DFT results

compound; symmetry; case; functional; remark; result
BaMgAg2In (100) surface; I-4m2, tetragonal; 4.5 Å thick layer; hybrid DFT (HSE06); doubtful; electronic DOS in a window of about ±0.2 eV centered on the Fermi energy 0.347 states/eV per atom
Hf3SiN; -; slab model of the (110) surface, thickness ≈ 10 Å, indices referred to the ordered cell, Zr substituted for the outermost Hf; hybrid DFT (HSE06); -; electronic DOS in a window of about ±0.2 eV centered on the Fermi energy 0.510 states/eV per atom
Ca2PtPd (110) surface; Fm-3m, cubic; 7.3 Å thick layer; DFT (PBEsol); doubtful; electronic DOS in a window of about ±0.2 eV centered on the Fermi energy 0.313 states/eV per atom
ZrMo2SiC4; P3m1, trigonal; -; hybrid DFT (HSE06); -; electronic DOS in a window of about ±0.2 eV centered on the Fermi energy 0.248 states/eV per atom
Hf2AlN MAX phase; -; -; DFT (r2SCAN); -; electronic DOS in a window of about ±0.2 eV centered on the Fermi energy 0.333 states/eV per atom
ScZrRuIr (110) surface; F-43m, cubic; 11.4 Å thick layer; hybrid DFT (HSE06); -; electronic DOS in a window of about ±0.2 eV centered on the Fermi energy 0.522 states/eV per atom
rock-salt neptunium monoselenide (110) surface; -; 10.1 Å thick layer; LDA+SOC; -; "electronic DOS in a window of about ±0.2 eV centered on the Fermi energy 3.218 states/eV per atom; maximum local spin moment 3.589 μ_B; largest orbital moment magnitude on any atom 3.887 μ_B"
CoNi2Sn4 (001) surface; C2/m, monoclinic; 15.0 Å thick layer; mBEEF; -; electronic DOS in a window of about ±0.2 eV centered on the Fermi energy 0.502 states/eV per atom
MgAl2B6 (10-10) surface; P6/mmm, hexagonal; 13.6 Å thick layer; hybrid DFT (HSE06); -; electronic DOS in a window of about ±0.2 eV centered on the Fermi energy 0.131 states/eV per atom
LaAl2Ge2; P-3m1; -; DFT (PBEsol); -; electronic DOS in a window of about ±0.2 eV centered on the Fermi energy 0.375 states/eV per atom
YScPd2; -; slab model of the (110) surface, around 7 angstroms thick, outermost palladium swapped out for copper; DFT (r2SCAN); -; electronic DOS in a window of about ±0.2 eV centered on the Fermi energy 0.856 states/eV per atom
Mg4Y3Cu2 (100) surface; C2/m, monoclinic; 7.7 Å thick layer; hybrid DFT (HSE06); doubtful; electronic DOS in a window of about ±0.2 eV centered on the Fermi energy 0.544 states/eV per atom
HfTi2Al4 (101) surface; I4/mmm, tetragonal; 12.4 Å thick layer; SOGGA; -; electronic DOS in a window of about ±0.2 eV centered on the Fermi energy 0.908 states/eV per atom
Co2NiAl3 (11-20) surface; P3m1, trigonal; 5.4 Å thick layer; DFT (r2SCAN); -; "electronic DOS in a window of about ±0.2 eV centered on the Fermi energy 0.558 states/eV per atom; degree of spin polarisation around EF -21.60 %; maximum local spin moment 1.983 μ_B"
HfZr2MoC4; R3m; -; hybrid DFT (HSE06); -; electronic DOS in a window of about ±0.2 eV centered on the Fermi energy 0.171 states/eV per atom
MnFe2Ni; P4mm, tetragonal; -; HISS; -; "electronic DOS in a window of about ±0.2 eV centered on the Fermi energy 0.338 states/eV per atom; degree of spin polarisation around EF -47.66 %; maximum local spin moment 3.675 μ_B"
La3AuZn2; P4/mmm; (110) surface, 5.3 Å film; hybrid DFT (HSE06); -; electronic DOS in a window of about ±0.2 eV centered on the Fermi energy 1.152 states/eV per atom
La2AsTe (11-20) surface; R-3m, rhombohedral; 11.0 Å thick layer; DFT (r2SCAN); -; electronic DOS in a window of about ±0.2 eV centered on the Fermi energy 0.459 states/eV per atom
Mg7In2 (11-20) surface; P-31m, trigonal; 5.5 Å thick layer; DFT (PBEsol); doubtful: the cells may differ in a second way, such as a distortion that only some of them made, so their differences needn't come from the stated change; electronic DOS in a window of about ±0.2 eV centered on the Fermi energy 0.400 states/eV per atom
CsCuF3 (101) surface; P4/mbm, tetragonal; 11.7 Å thick layer; SOGGA; -; "electronic DOS in a window of about ±0.2 eV centered on the Fermi energy 0.270 states/eV per atom; degree of spin polarisation around EF 1.72 %; maximum local spin moment 0.458 μ_B"
MgTiCuIn; -; slab model of the (110) surface, slab thickness of about 11 Å; hybrid DFT (HSE06); -; electronic DOS in a window of about ±0.2 eV centered on the Fermi energy 0.679 states/eV per atom
CaRhNiSi2; I-4m2, tetragonal; -; hybrid DFT (HSE06); -; electronic DOS in a window of about ±0.2 eV centered on the Fermi energy 0.430 states/eV per atom
Sc2Ta3C4 (001) surface; C2/m, monoclinic; 6.9 Å thick layer; optB88-vdW; -; electronic DOS in a window of about ±0.2 eV centered on the Fermi energy 0.618 states/eV per atom
Ru5Rh; -; slab model of the (100) surface, approximately 12 Å in thickness, {10-11}-oriented with respect to the parent hexagonal axes; DFT (r2SCAN); -; electronic DOS in a window of about ±0.2 eV centered on the Fermi energy 0.963 states/eV per atom
BaSr3Pd; I4mm, tetragonal; -; r2SCAN+SOC; -; electronic DOS in a window of about ±0.2 eV centered on the Fermi energy 0.664 states/eV per atom
Co2NiAl4 (11-20) surface; R3m, rhombohedral; 4.1 Å thick layer; AM05; -; "electronic DOS in a window of about ±0.2 eV centered on the Fermi energy 1.133 states/eV per atom; maximum local spin moment 1.370 μ_B"
CaMg5Ag2 (010) surface; Immm, orthorhombic; 8.7 Å thick layer; DFT (r2SCAN); doubtful; electronic DOS in a window of about ±0.2 eV centered on the Fermi energy 0.585 states/eV per atom
Y3ZnAl2 (10-10) surface; P-3m1, trigonal; 4.4 Å thick layer; DFT (r2SCAN); -; electronic DOS in a window of about ±0.2 eV centered on the Fermi energy 0.799 states/eV per atom
Ca4IrPt; C2/c; (001) surface, 10.5 Å film; MS-PBEl; -; electronic DOS in a window of about ±0.2 eV centered on the Fermi energy 0.561 states/eV per atom
Ni4Al (001) surface; I4/m, tetragonal; 7.1 Å thick layer; DFT (PBEsol); -; electronic DOS in a window of about ±0.2 eV centered on the Fermi energy 1.622 states/eV per atom
TiRhAs (10-10) surface; P-62m, hexagonal; 5.6 Å thick layer; DFT (PBEsol); -; electronic DOS in a window of about ±0.2 eV centered on the Fermi energy 1.202 states/eV per atom
IrNiCu2 (110) surface; P4mm, tetragonal; 7.4 Å thick layer; r2SCAN+rVV10; -; electronic DOS in a window of about ±0.2 eV centered on the Fermi energy 0.965 states/eV per atom